Simulation summary

Within optB88-vdW//rev-vdW-DF2, surface-bound AlCl on aluminum-terminated NiAl(100) (remark: the same calculation in rev-vdW-DF2 missed its lab check on binding energies) is found to have a harmonic free energy of adsorption at 10 Pa (200 °C) of -1.45 eV, a harmonic free energy of adsorption at 10 Pa (300 °C) of -1.21 eV and a harmonic free energy of adsorption at 10 Pa (400 °C) of -0.98 eV.